Simulation summary

Calculations on Ru6WNbSi4 (I4/mmm) (uniaxial strain ∥ [001]: +0.5%) with PET-OMAD-S (machine-learned potential) (remark: without LO-TO splitting) yield an ω_max(Γ) of 404 cm-1.
Calculations on BiAuS2 (R-3m) (-0.75% equibiaxial strain in (0001)) with r²SCAN yield a frequency of the lowest Γ-point optical mode (negative values denote imaginary frequencies) of 40.42 cm-1, a one-third of the trace of the high-frequency dielectric tensor of 8.778 and a direction-averaged n(0) of 2.963.